DFT results

ordered Ba$_2$Sr$_{0.75}$Ca$_{0.25}$NBi (I4/mmm); HSE06 (remark: doubtful: it includes the strain energy of another functional's geometry); ΔE$_{mix}$ vs. P4/mmm Ba$_2$SrNBi and P4/mmm Ba$_2$CaNBi: 0.112 meV per atom
ordered Ba$_2$Sr$_{0.5}$Ca$_{0.5}$NBi (Cmmm); PBEsol; ΔE$_{mix}$ vs. P4/mmm Ba$_2$SrNBi and P4/mmm Ba$_2$CaNBi: -2.538 meV per atom
ordered Ba$_2$Sr$_{0.25}$Ca$_{0.75}$NBi (I4/mmm); GAM; ΔE$_{mix}$ vs. P4/mmm Ba$_2$SrNBi and P4/mmm Ba$_2$CaNBi: 0.880 meV per atom